compound  space group  functional  C13 [GPa]  C33 [GPa]  C44 [GPa]  ν_VRH  longitudinal sound speed in the polycrystalline material [km s⁻¹]  transverse acoustic velocity v_T in polycrystalline form [km s⁻¹]
Ag₂Li  #164  PBE  33.44  97.40  17.67  0.347  3.463  1.676